## ZnAl2SeTe3 in P1
PET-MAD-S 1.6+D3(BJ) (machine-learned potential) results
frequency of the lowest Γ-point optical mode (negative values denote imaginary frequencies): 67.13 cm⁻¹

## Au2Sn in I4/mcm
WC results
remark: doubtful
near-Fermi-level density of states (DOS, window half-width ≈ 0.2 eV): 0.320 states/eV per atom

## AuGa2AlAs4 in I-42m
GFN1-xTB (tight binding) results
frequency of the lowest Γ-point optical mode (negative values denote imaginary frequencies): 48.43 cm⁻¹

## ordered Cs0.5Rb0.5HBr2 in I422
WC results
computed direct gap Eg,dir: 4.625 eV